Simulation summary

crystal  system  theory  remark  harmonic frequency of the highest-energy normal mode [1/cm]
aqueous species Ba(HO2)(H2O)8⁺  capped square antiprismatic, singlet, ligand bound by 1 O, protonated at O; ligand, in any protonation state: peroxide  B3LYP-D4/C-PCM with no outer waters  -  3848
[Pb(OH)2(H2O)2] in water  distorted seesaw, singlet  B3LYP-D4/C-PCM with no outer waters  -  3836
[Co(CH2N5)2(H2O)4] in water  octahedral, quartet, ligand bound by 2 ring N; ligand, in any protonation state: 5-aminotetrazolate  B3LYP-D4/C-PCM with no outer waters  -  3825
Zn(C2H4O7P2)(H2O)3²⁻ (aq)  distorted trigonal bipyramidal, singlet, ligand bound by 2 phosphoryl O, protonated at alcohol O; ligand, in any protonation state: 1-hydroxyethane-1,1-diphosphonate  B3LYP-D4/C-PCM with no outer waters  -  3826
aqueous species Pt(C2H4NO2)(H2O)2⁺  square planar, singlet, ligand bound by 1 amine N and 1 carboxyl O; ligand, in any protonation state: glycinate  B3LYP-D4/C-PCM with no outer waters  -  3772
aqueous [RuF3(H2O)3]  octahedral, doublet  B3LYP-D4/C-PCM with no outer waters  -  3792
[Mg(C2O4)(H2O)4] in water  octahedral, singlet, ligand bound by 2 carboxyl O; ligand, in any protonation state: oxalate  B3LYP-D4/C-PCM with no outer waters  -  3843
aqueous [Ni(C2H6O2)(H2O)4]²⁺  octahedral, triplet, ligand bound by 2 alcohol OH, protonated at coordinated alcohol O ×2; ligand, in any protonation state: ethylene glycol  B3LYP-D4/C-PCM with no outer waters  -  3820
[SbCl2(OH)(H2O)] in water  disphenoidal geometry, multiplicity 1  B3LYP-D4/C-PCM with no outer waters  -  3814
aqueous [CuF(H2O)2]  T-shaped, singlet  B3LYP-D4/C-PCM with no outer waters  -  3844
[Mn(NH3)2(H2O)4]³⁺ in aqueous solution  octahedral, S = 2  B3LYP-D4/C-PCM with no outer waters  -  3814
[In(C3H4N2)(H2O)5]³⁺ in aqueous solution  octahedral, singlet, ligand bound by 1 ring N, protonated at ring N; ligand, in any protonation state: pyrazole  B3LYP-D4/C-PCM with no outer waters  a structure keeps a stray imaginary mode  3792